{"formula": "H/Al(111) at a coverage of 3.6 atoms/nm²", "case": "recoil ejection of AlH from the surface, single 3.645 eV recoil event, entire AlH fragment knocked perpendicularly away from the surface, initially held by 6 Al–Al bonds with its Al atom 1.61 Å lower than the highest atom, lateral cell area 0.83 nm², 0 K", "xc": "r2SCAN molecular dynamics", "force pulling the AlH back (at 10.19 fs) [eV/Å]": 0.38, "force pulling the AlH back (at 21.2 fs) [eV/Å]": 1.12, "force pulling the AlH back (at 33.24 fs) [eV/Å]": 1.69, "force pulling the AlH back (at 46.35 fs) [eV/Å]": 1.64, "force pulling the AlH back (at 61.75 fs) [eV/Å]": 1.18, "force pulling the AlH back (at 85.95 fs) [eV/Å]": 0.58}